First-principles data

compound & symmetry & system & theory & result \\
\hline
SrIn3 & P6_3/mmc, No. 194 & In 3d5/2 & DFT-HSE06 & binding energy from the Fermi level 441.13 eV \\
Ir3Sn7 & Im-3m, No. 229 & Sn 3d, reference: white tin, in space group 141 & DFT-r2SCAN & binding energy from the Fermi level 485.41 eV; binding energy shift 0.51 eV; initial state part of the shift 0.26 eV; screening part of the shift 0.25 eV \\
Ti3VN4 & Pm-3m, No. 221 & Ti 2p, reference: titanium, in space group 194 & DFT-r2SCAN & binding energy from the Fermi level 454.87 eV; binding energy shift 1.07 eV; initial state part of the shift 1.14 eV; screening part of the shift -0.07 eV \\
B19 TiPt & - & Pt 4f, reference: platinum, in space group 225 & DFT-r2SCAN & binding energy from the Fermi level 72.20 eV; binding energy shift 1.13 eV; initial state part of the shift 0.62 eV; screening part of the shift 0.51 eV \\
Pt2Al & Pnma, No. 62 & Al 2p, reference: aluminium, in space group 225 & DFT-r2SCAN & binding energy from the Fermi level 72.88 eV; binding energy shift 0.18 eV; initial state part of the shift -0.33 eV; screening part of the shift 0.51 eV \\
ordered InSb0.25As0.75 & P-43m, No. 215 & In 3d, reference: indium, in space group 139 & DFT-r2SCAN & binding energy from the Fermi level 443.92 eV; binding energy shift 0.02 eV; initial state part of the shift -0.28 eV; screening part of the shift 0.30 eV \\
fluorite-type AuGa2 & - & Au 4f, reference: gold, in space group 225 & DFT-r2SCAN & binding energy from the Fermi level 85.46 eV; binding energy shift 1.46 eV; initial state part of the shift 1.46 eV; screening part of the shift 0.00 eV \\
Hf5Si3 & P6_3/mcm, No. 193 & Si 2p, reference: silicon, in space group 227 & DFT-r2SCAN & binding energy from the Fermi level 98.37 eV; binding energy shift -0.42 eV; initial state part of the shift -0.18 eV; screening part of the shift -0.25 eV \\
Zr3Cu4Si2 & P-62m, No. 189 & Zr 3d, reference: zirconium, in space group 194 & DFT-r2SCAN & binding energy from the Fermi level 179.09 eV; binding energy shift 0.29 eV; initial state part of the shift 0.20 eV; screening part of the shift 0.10 eV \\
Ti3MoN4 & Pm-3m, No. 221 & Ti 2p, reference: titanium, in space group 194 & DFT-r2SCAN & binding energy from the Fermi level 454.77 eV; binding energy shift 0.97 eV; initial state part of the shift 1.12 eV; screening part of the shift -0.15 eV \\
Ti3Zn3N & Fd-3m, No. 227 & Ti 2p, reference: titanium, in space group 194 & DFT-r2SCAN & binding energy from the Fermi level 453.90 eV; binding energy shift 0.10 eV; initial state part of the shift 0.12 eV; screening part of the shift -0.03 eV \\
AlB2-type MgB2 & - & Mg 2p, reference: magnesium, in space group 194 & DFT-r2SCAN & binding energy from the Fermi level 49.32 eV; binding energy shift -0.18 eV; initial state part of the shift -0.89 eV; screening part of the shift 0.71 eV \\
SrRh2P2 & I4/mmm, No. 139 & Sr 3d5/2 & DFT-HSE06 & binding energy from the Fermi level 132.50 eV \\
ε-Cu3Sn & Pmmn, No. 59 & Sn 3d, reference: white tin, in space group 141 & DFT-r2SCAN & binding energy from the Fermi level 485.10 eV; binding energy shift 0.20 eV; initial state part of the shift 0.08 eV; screening part of the shift 0.13 eV \\
2H-NbSe2 & P6_3/mmc, No. 194 & Nb 3d, reference: niobium, in space group 229 & DFT-r2SCAN & binding energy from the Fermi level 203.46 eV; binding energy shift 1.16 eV; initial state part of the shift 1.34 eV; screening part of the shift -0.18 eV \\
BaPdSn3 & I4mm, No. 107 & Ba 3d5/2 & DFT-HSE06 & binding energy from the Fermi level 776.01 eV \\
SrPdPtSi2 & I-4m2, No. 119 & Sr 3d5/2 & DFT-HSE06 & binding energy from the Fermi level 131.27 eV \\
W2B & I4/mcm, No. 140 & W 4f, reference: tungsten, in space group 229 & DFT-r2SCAN & binding energy from the Fermi level 31.30 eV; binding energy shift -0.10 eV; initial state part of the shift 0.00 eV; screening part of the shift -0.09 eV \\
Ti7TaC8 & Fm-3m & Ti 2p core level, reference: titanium, in space group 194 & DFT-r2SCAN & binding energy from the Fermi level 454.50 eV; binding energy shift 0.70 eV; initial state part of the shift 0.16 eV; screening part of the shift 0.54 eV \\
Sc3Se3S & I4_132, No. 214 & S 2p3/2 & DFT-HSE06 & binding energy from the Fermi level 162.91 eV \\
Li2Ta3N5 & C2/m, No. 12 & Li 1s, reference: lithium, in space group 229 & DFT-r2SCAN & binding energy from the Fermi level 54.87 eV; binding energy shift 0.17 eV; initial state part of the shift -1.18 eV; screening part of the shift 1.34 eV \\
ErTi2Ga4 & I4/mmm, No. 139 & Ti 2p, reference: titanium, in space group 194 & DFT-r2SCAN & binding energy from the Fermi level 453.63 eV; binding energy shift -0.17 eV; initial state part of the shift -0.08 eV; screening part of the shift -0.09 eV \\
C54-TiSi2 & - & Si 2p3/2 & DFT-HSE06 & binding energy from the Fermi level 98.98 eV \\
YTi2Al20 & Fd-3m, No. 227 & Ti 2p3/2 & DFT-HSE06 & binding energy from the Fermi level 453.27 eV \\
Y3Ge5 & Fdd2, No. 43 & Y 3d, reference: yttrium, in space group 194 & DFT-r2SCAN & binding energy from the Fermi level 156.11 eV; binding energy shift 0.31 eV; initial state part of the shift 0.09 eV; screening part of the shift 0.23 eV \\
ScCo12B6 & R-3m, No. 166 & B 1s, reference: ZrB2, in space group 191 & DFT-r2SCAN & binding energy from the Fermi level 187.37 eV; binding energy shift -0.53 eV; initial state part of the shift -0.25 eV; screening part of the shift -0.28 eV \\
CoPd8 & I4/mmm, No. 139 & Co 2p, reference: CoTe2, in space group 164 & DFT-r2SCAN & binding energy from the Fermi level 778.69 eV; binding energy shift 0.63 eV; initial state part of the shift 1.00 eV; screening part of the shift -0.38 eV \\
cubic SrNbO3 & - & Sr 3d, reference: strontium, in space group 225 & DFT-r2SCAN & binding energy from the Fermi level 135.17 eV; binding energy shift 0.97 eV; initial state part of the shift 0.06 eV; screening part of the shift 0.91 eV \\
Cu7Ag & Fm-3m, No. 225 & Ag 3d, reference: silver, in space group 225 & DFT-r2SCAN & binding energy from the Fermi level 368.68 eV; binding energy shift 0.38 eV; initial state part of the shift 0.57 eV; screening part of the shift -0.19 eV \\
TaNi2 & I4/mmm, No. 139 & Ta 4f, reference: tantalum, in space group 229 & DFT-r2SCAN & binding energy from the Fermi level 22.88 eV; binding energy shift 1.28 eV; initial state part of the shift 1.13 eV; screening part of the shift 0.15 eV \\
anti-ThCr2Si2-type Gd2BiO2 & - & Bi 4f7/2 & DFT-HSE06 & binding energy from the Fermi level 154.85 eV \\
tetragonal WB & - & W 4f7/2 & DFT-HSE06 & binding energy from the Fermi level 31.81 eV \\